Computed values

Calculations on the adsorbate cyclo[C(CH$_{2}$CH$_{3}$)(SiI$_{3}$)CHCHCHCH] on a NiSi(111) slab with Ni and Si both in the terminating layer with r²SCAN+rVV10//rev-vdW-DF2 (remark: the same calculation in rev-vdW-DF2 missed its lab check on binding energies) yield a harmonic free energy of adsorption at 10 Pa (200 °C) of -0.47 eV, a harmonic free energy of adsorption at 10 Pa (300 °C) of -0.12 eV and a harmonic free energy of adsorption at 10 Pa (400 °C) of 0.23 eV. With PBEsol on HSE06 geometries, we obtain for Ta on Si's site in β-Si3N4 in P63/m (charge 0, spin 1/2, about Cs symmetry, nucleus: Si with 4 N at 1.73 to 1.74 Å, 4.59 Å from the atom with the most spin) (remark: the isotropic part lacks core polarization) an isotropic ²⁹Si hyperfine coupling a of -29.1 MHz and an axial ²⁹Si hyperfine coupling b (A∥ = a + 2b) of -1.65 MHz. With LDA on r²SCAN+rVV10 geometries, we obtain for w-Al$_{0.583}$In$_{0.417}$N with a 180° domain wall on (10$\bar{1}$0) (IDB* boundary (zigzag), random-alloy model with 216 sites, one configuration only) (remark: not checked against measurements) a wall energy of 258 mJ/m². With HSE06 + Boltzmann transport with a constant relaxation time, we obtain for AlB2-type LuB$_{2}$ in P6/mmm (crystal structure from r2SCAN) (remark: the same calculation in r2SCAN missed its lab check on Hall coefficients for a constant mean free path) an ordinary weak-field Hall coefficient at 295 K (negative if electron-like) (field along a) of 0.680 ×10⁻¹⁰ m³/C, an ordinary weak-field Hall coefficient at 295 K (negative if electron-like) (field along c) of -0.623 ×10⁻¹⁰ m³/C and an ordinary weak-field Hall coefficient at 295 K (negative if electron-like) (averaged over directions) of 0.245 ×10⁻¹⁰ m³/C. Calculations on a substitutional Na impurity at the Ga site in α-GaN (charge +1, spin 3/2, about C3v symmetry, nucleus: N with 3 Ga at 1.90 to 1.91 Å and 1 Na at 2.22 Å, 3.55 Å from the atom with the most spin) with r²SCAN on HSE06 geometries (remark: in a test radical the isotropic part was over 25% off the all-electron value) yield an isotropic ¹⁴N hyperfine coupling a of 7.30 MHz and an axial ¹⁴N hyperfine coupling b (A∥ = a + 2b) of 4.48 MHz. With BEEF-vdW on rev-vdW-DF2 geometries, we obtain for an ordered monolayer of the silanetriol C6H8O3Si (O-H* + R-Si(OH)3 → O-Si(OH)2R* + H2O, R = phenyl) on SiO$_{2}$(0001) (α-quartz, 9.7 geminal SiOH/nm²) (surface density 3.25 molecules per nm², 2 in each cell) (remark: this kind of calculation missed its lab check; such changes were mostly too negative; the silanes aren't cross-linked) a change in work function on coating (the step in the vacuum level, with no band bending) of -1.46 eV. Calculations on single Li atom on Se-deficient freestanding monolayer 1T-HfSe$_{2}$, one Se atom removed from the top surface (at the saddle point for penetration through the sheet) with r²SCAN+rVV10 yield a height above the sheet's mid-plane of -0.26 Å, a Bader charge of Li of 0.84 e, a Hirshfeld moment of Li of 0.00 μB, a net spin moment of 1 μB, a shortest Li-Se distance of 2.36 Å and a shortest Li-Hf distance of 2.70 Å. With scalar-relativistic Hartree-Fock, we obtain for an isolated neutral P–Te atom pair (lowest potential curve found, separated-atom asymptote set to zero) (remark: not checked against measurements) an interaction energy (0.6 Å apart) of 866.6 eV, an interaction energy (0.7 Å apart) of 525.4 eV, an interaction energy (0.8 Å apart) of 323.1 eV, an interaction energy (0.9 Å apart) of 206.8 eV, an interaction energy (1 Å apart) of 137.7 eV and an interaction energy (1.1 Å apart) of 94.16 eV. With rev-vdW-DF2, we obtain for Al(CH3)F2 adsorbed on Rh(211) (remark: some starts fell apart, so it may be short-lived) a shortest bond from adsorbate Al to surface Rh of 2.45 Å, a shortest bond from adsorbate C to surface Rh of 2.13 Å, a shortest bond from adsorbate F to surface Rh of 2.34 Å, a Al-C bond length within the adsorbate of 2.36 Å, a longest C-H bond length within the adsorbate of 1.11 Å and a longest Al-F bond length within the adsorbate of 1.73 Å. With r²SCAN with semicore states, we obtain for an O atom (bonded to 1 In and 2 Ga at 1.86 to 2.10 Å) in amorphous In-Ga-O with In:Ga = 1:5 (no defects, quench #1) (remark: such values missed their lab check; a learned potential made the glass) a quadrupole coupling C_Q of ¹⁷O of 6.65 MHz. Calculations on a substitutional Y impurity at the Ge site in zinc-blende Ge$_{0.5}$Si$_{0.5}$ in F$\bar{4}$3m with DFT-HSE06 yield a distance from the Y atom to its nearest neighbour, Si (charge +1) of 2.70 Å, a displacement of the Y atom from the lattice site (charge +1) of 1.14 Å, a distance from the Y atom to its nearest neighbour, Si (charge 0) of 2.71 Å, a displacement of the Y atom from the lattice site (charge 0) of 1.09 Å, a distance from the Y atom to its nearest neighbour, Si (charge -1) of 2.74 Å and a displacement of the Y atom from the lattice site (charge -1) of 1.08 Å. With rev-vdW-DF2, we obtain for the reaction Ti(N(CH3)2)3Cp(g) + 3/2 [AlI3]2(g) + 11/2 H2(g) → Al3Ti(s) + 3 CH3NCH2(g) + 5/2 C2H4(g) + 9 HI(g) (remark: this method missed its lab check, putting depositions too far uphill) an electronic reaction energy of 13.89 eV, a reaction free energy with each gas at 1 bar (200 °C) of 8.36 eV, a reaction free energy with each gas at 1 bar (300 °C) of 7.31 eV and a reaction free energy with each gas at 1 bar (400 °C) of 6.28 eV. Calculations on an O atom (neighbours Ga at 1.86 Å (which has 3 O), Zn at 1.88 Å (3 O), Zn at 2.01 Å (4 O), In at 2.60 Å (6 O); 2.75 Å from the defect) at an O vacancy (charge +1; the missing O was bonded to 1 In, 1 Ga and 1 Zn; nearest metals Zn at 1.7 Å, Ga at 1.9 Å, In at 2.7 Å, Zn at 3.3 Å and Zn at 3.3 Å) in amorphous 5:1:6 indium-gallium-zinc oxide with HSE06 on r²SCAN geometries (remark: not checked against measurements; a learned potential made the glass; it may ionize in a larger cell; this form is never the stable one in HSE06) yield an isotropic ¹⁷O hyperfine coupling of -40.3 MHz, a principal ¹⁷O hyperfine value (smallest in size) of -30.2 MHz, a principal ¹⁷O hyperfine value (middle in size) of -30.6 MHz and a principal ¹⁷O hyperfine value (largest in size) of -60.1 MHz. With ωB97M-V/SMD//B3LYP-D4, we obtain for the cleavage of the Ge-H bond in GeH(GeH$_{3}$)$_{2}$-H (Ge cluster model) by aqueous OH⁻ (with 6 extra water molecules treated explicitly, 1 mol L⁻¹ etchant, direct pathway involving no adduct) (remark: this method missed its lab check) an electronic energy of the reactant complex relative to the separated reactants of -28.7 kJ/mol, an electronic energy of the intermediate relative to the separated reactants (with the bond broken and a new group on the center) of 57.8 kJ/mol, an electronic energy of the second transition state relative to the separated reactants (H transfer) of 71.3 kJ/mol and an electronic energy of the product complex relative to the separated reactants of -7.5 kJ/mol. With DFT-r2SCAN, we obtain for an O atom (bonded to 1 In and 3 Zn; 2.73 Å from the defect) at interstitial H (charge +1; as a hydroxyl; nearest metals Zn at 2.4 Å, Zn at 2.5 Å, Zn at 2.6 Å, In at 2.7 Å and Zn at 2.9 Å) in a-InGaZnO$_{4}$ (remark: not checked against measurements; a learned potential made the glass; includes a lasting rearrangement of the glass; without the cell's charged background, about 0.2 eV higher per unit of positive charge; with the core hole its sign may differ) an initial-state O 1s binding-energy shift (relative to its element's mean in the defect-free film) of -0.03 eV and an initial-state O 1s binding-energy shift (relative to the same atom without the defect) of -0.14 eV. With ωB97M-V without VV10//ωB97X-D3(BJ), we obtain for gaseous Cu(acac)(C2H4) (name: (acetylacetonato)(ethylene)copper) (remark: not checked against measurements) a mean static electronic polarizability of 18.0 Å³.